First-principles data

Compound & Space group & Case & Functional & Remark & Result \\
\hline
Li$_{2}$ZnSiS$_{2}$Te$_{2}$ & No. 5 & - & DFT (PBEsol) & doubtful & CBM effective mass 0.32 m0 \\
Ca2TiBiO6 & R3 & on the lattice of Ca2SnBiO6 & DFT (r2SCAN) & - & density of electronic states g(E) within roughly 0.2 eV on either side of the Fermi level 0.372 states/eV per atom \\
ordered Hf$_{2.5}$Zr$_{0.5}$CP & No. 38 & (100)-plane biaxial strain: +3%, cell clamped out of plane & hybrid DFT (HSE06) & - & calculated energy gap 0.0 eV \\
NbW4Mo5 & P4/mmm & +1% uniaxial strain along [001] & DFT (r2SCAN) & - & mean strain normal to the load axis -0.234 % \\
ordered Cs$_{0.5}$Rb$_{0.5}$CdSb$_{0.5}$P$_{0.5}$ & No. 164 & - & PET-OMat-S (machine-learned potential) & - & ΔE$_{f}$ -0.3 eV/atom \\
Ca5Pb4Al & P4/mmm & - & hybrid DFT (HSE06) & - & ΔE$_{f}$ -0.5 eV/atom \\
WSiC$_{2}$ & No. 186 & - & DFT (r2SCAN) & - & average volume per atom 12 A^3/atom \\
TaMoIr$_{6}$ & No. 187 & - & OFR2 & - & density of electronic states g(E) within roughly 0.2 eV on either side of the Fermi level 0.492 states/eV per atom \\
C$_{15}$H$_{10}$Te$_{2}$ & No. 2 & - & r2SCAN+D3(BJ) & - & crystal density 2.341 g/cm³; avg. NN distance r$_{NN}$ 1.237 Å; unit-cell edge length a 4.305 Å; unit-cell parameter b 9.778 Å; unit-cell edge length c 15.14 Å; mean radius of the first coordination shell around the tellurium site 1.854 Å \\
InAl3N2As2 & Cm & - & DFT (r2SCAN) & - & shortest bond length from In to its first coordination sphere 2.211 Å; maximum distance from In to its first-shell neighbors 2.211 Å \\
WTiV$_{2}$O$_{8}$ & No. 8 & - & DFT (PBEsol) & - & average volume per atom 12 A^3/atom \\
Ti$_{4}$Mo$_{3}$ & No. 8 & (010)-plane biaxial strain: -2% & DFT (PBEsol) & - & calculated energy gap 0.0 eV \\
Hf$_{4}$NbWSe$_{6}$Te$_{6}$ & No. 1 & - & hybrid DFT (HSE06) & - & density of electronic states g(E) within roughly 0.4 eV on either side of the Fermi level 0.245 states/eV per atom \\
Pd$_{7}$Al & No. 139 & (001)-plane biaxial strain: +1.6% & MEAM (force field) & - & E(ε) − E(0) 5.210 meV/atom; mean biaxial stress (tension positive) 3.900 GPa \\
C$_{14}$H$_{24}$N$_{2}$NiO$_{15}$P$_{4}$ & No. 15 & at p = 2 GPa & r2SCAN+rVV10 & without LO-TO splitting & highest Γ-point phonon frequency 3368 cm-1 \\
MoRh$_{6}$Ga & No. 123 & +2.4% [100] uniaxial strain, lateral dimensions fixed & hybrid DFT (HSE06) & - & density of electronic states g(E) within roughly 0.2 eV on either side of the Fermi level 0.414 states/eV per atom; E(ε) − E(0) 11.17 meV/atom; uniaxial tensile stress (negative in compression) 10.40 GPa \\